When Ag2AuSn2 (P3m1) (at 3 GPa) is calculated with DFT-HSE06, the V/N is 21 Å³ per atom.

When InCa2O3Cl (No. 129) is calculated with DFT-r2SCAN, the lowest Γ-point phonon frequency excluding acoustic modes (imaginary reported as negative) is -153.6 cm⁻¹, the ⟨ε∞⟩ is 3.586 and the mean long-wavelength refractive index is 1.894.

When RhPtB2 (No. 119) (external pressure of 4.5 GPa) is calculated with r2SCAN-L, the electronic density of states near the Fermi level (within about 0.2 eV) is 0.490 states/eV per atom and the mean magnitude of the group velocity on the Fermi surface is 4.594 10⁵ m/s.

We ran rVV10 on ZrS2 (C2/m) and found that its maximum zone-centre phonon frequency ω_max of the modelled cell is 332.6 cm⁻¹.

When Pb4GeSe2Te3 (No. 160) is calculated with DFT-r2SCAN, the enthalpy of formation is -0.5 eV per atom.

We ran PET-OMat-S (machine-learned potential) on ZnHgS2 (No. 8) and found that its V/N is 23 Å³ per atom.

We ran r2SCAN+D3(BJ) on Bi3SbS4Te2 (No. 6) and found that its enthalpy of formation is -0.3 eV per atom.

We ran DFT-r2SCAN on Rb4CsCl5 (No. 71) and found that its V/N is 38 Å³ per atom.